1. ordered MgS0.8Se0.2 (space group Imm2): PBEsol theoretical band gap 2.81 eV
2. SnHfCa2O6 (space group Fm-3m), using the Sr2HfSnO6 cell parameters: HSE06@PBE theoretical band gap 5.20 eV